First-principles data

compound & space group & system & functional & volume [Å³/atom] \\
\hline
Sn4S3Se & I4/mmm, tetragonal & - & DFT-r2SCAN & 25 \\
InB4NAs4 & R3m, rhombohedral & -1.2% (10-10) biaxial strain & PBE0 & 14 \\
MoV & Cmmm, orthorhombic & - & DFT-PBEsol & 14 \\
chalcopyrite BeGeN2 & - & +2.4% (001) biaxial strain & PET-OMat-S (machine-learned potential) & 10 \\